First-principles data

With DFT-PBE, we obtain for chalcopyrite silver indium selenide(110) [I-42d, no. 122] (10.7 Å thick layer) a conduction band minimum below the vacuum level of 4.61 eV.
Calculations on trigonal PbCdSnTe$_{3}$ [P3m1, no. 156] with DFT-r2SCAN yield a lattice parameter along the a axis of 4.486 Å, a c of 10.92 Å, a crystal density of 7.162 g/cc, a mean NN distance of 3.133 Å and a shortest interatomic distance of 3.060 Å.